We ran r²SCAN on HSE06 geometries on the H-Ge pair (H_i–Ge_Al) in AlN (charge +1, spin 1/2, about Cs symmetry, nucleus: Al with 4 N at 1.87 to 1.92 Å, 4.04 Å from the atom with the most spin, mean of 2 alike) (remark: this charge is never the stable one; the isotropic part lacks core polarization) and found that its a_iso(²⁷Al) is 18.0 MHz and its ²⁷Al dipolar hyperfine coupling b (A∥ = a_iso + 2b) is 1.95 MHz.